Computed values

Fe_5 on hydroxylated monoclinic HfO2(-111), terminal OH density 2.3 nm⁻², bridging OH density 2.3 nm⁻², most favorable lying-down configuration | r2SCAN+rVV10 (remark: the flat form isn't level) | minimum Fe-Fe interatomic distance in the cluster: 2.27 angstrom | d_min to surface O: 1.98 angstrom | net Bader charge of the cluster: 0.73 e | Hirshfeld net spin population N↑ − N↓ of the cluster: 16.2 Bohr magnetons | E_adh (vs. isolated cluster at its as-adsorbed geometry, positive if bound): 5.30 eV